Computed values

Crystal & Space group & Functional & Electrical resistivity due to phonon scattering at 300 K in the direction of highest conductivity, calculated with r²SCAN [uOhm cm] & r2SCAN electrical resistivity anisotropy ratio (max/min) & ρ$_{ph}$(77 K) from Ziman's formula with r2SCAN [uOhm cm] & r2SCAN phonon-limited TCR at 300 K [% per K] & Electron mean free time in the Drude model at 300 K [fs] & r2SCAN plasma frequency [eV] \\
\hline
LaCoGeSi$_{2}$ & I4mm & r²SCAN & 32.42 & 1.21 & 4.24 & 0.381 & 11.9 & 3.45 \\